Computed values

DFT-r2SCAN predicts that Li2TaN2F (space group Pmmn) has a density-of-states mass of conduction electrons of 4.7 mₑ, a CB effective density of states at 300 K of 2.5e+20 cm⁻³, an energy separation between the two lowest conduction bands of 0.00 eV, an effective hole mass of 0.43 mₑ, a density of states effective mass of holes of 1.1 mₑ and an effective density of states for holes at T = 300 K of 3e+19 cm⁻³.
DFT-r2SCAN predicts that Zr5Co2Ir (space group #140) has a zirconium 4d density of states at the Fermi energy per eV per zirconium atom of 0.91, a cobalt 3d density of states at the Fermi energy per eV per cobalt atom of 0.65 and an iridium 5d density of states at the Fermi energy per eV per iridium atom of 0.22.
DFT-r2SCAN predicts that Rb6Zn2O5 (space group #12) has a cell volume per atom of 22.2 Å^3/atom.
DFT-r2SCAN gives YPd14Sn (space group P4/mmm) an interband ε_2 at 0.5 eV of 97, an interband ε_2 at 0.75 eV of 64, an interband ε_2 at 1 eV of 43, an interband ε_2 at 1.25 eV of 34, an interband ε_2 at 1.5 eV of 25 and an interband ε_2 at 2 eV of 17.
DFT-r2SCAN gives BaSrAg3 (space group #63) a V_zz(Ba) of -0.89 ×10²¹ V/m², an asymmetry parameter η of the Ba EFG tensor of 0.83, a Ba NQCC (absolute value) of 5.09 MHz, a highest nuclear quadrupole resonance frequency of barium of 2.82 MHz, a V_zz(Sr) of -0.37 ×10²¹ V/m² and an asymmetry parameter η of the Sr EFG tensor of 0.83.
r²SCAN+U predicts that Rb2AgCeBr6 (space group #14) has a saturation magnetization of 0.033 T.
DFT-r2SCAN gives A15 V3Sb (space group #223) an E_f of -0.28 eV/atom.
DFT-r2SCAN predicts that Ba2GdZrO6 (space group #12) has an E_f of -3.25 eV/atom.